First-principles data

crystal  case  functional  remark  ⁶⁹Ga quadrupole coupling constant [MHz]  asymmetry of the EFG tensor
wurtzite GaN  Fe at the Ga position paired with Ge at the Ga position, charge 0, spin 2, about C1 symmetry, nucleus: Ga with 4 N at 1.90 to 2.00 Å, 3.17 Å from the atom with the most spin  HSE06  the sign means little, as η is near 1  17.9  0.90